Simulation summary

DFT-PBEsol run on a 4-atom Ru cluster on Mo(110), lowest form found, unreacted with the surface (remark: the same calculation in r2SCAN+rVV10 missed its lab check) finished: island binding energy per atom with respect to well-separated adatoms (> 0 if bound) = 0.12 eV, energy to remove one atom from the cluster as an isolated adatom = 0.23 eV, energy per atom relative to the bulk metal = 0.44 eV, average binding energy per atom of the supported cluster, free-atom reference (positive = bound) = 7.32 eV, energy cost of dividing into two surface-bound clusters with 2 and 2 atoms = 0.43 eV